Calculated properties

Q: What does r2SCAN molecular dynamics give for the recoil ejection of GeF from the surface of initially bare Ge(100), with buckled dimers (p(2×2)), then modified (added F: 4.7 per nm²) (kick along the outward normal to the group GeF as a whole, which has 3 Ge-Ge bonds to the surface and whose Ge lies 1.64 Å below the highest atom, 1.28 nm² cell at 0 K) (remark: not checked against measurements)?
A: The estimated outward kinetic energy of the ejected GeF after a recoil of 6.046 eV is 0.06 eV, the estimated outward kinetic energy of the ejected GeF after a recoil of 6.379 eV is 0.44 eV and the estimated outward kinetic energy of the ejected GeF after a recoil of 6.942 eV is 0.96 eV.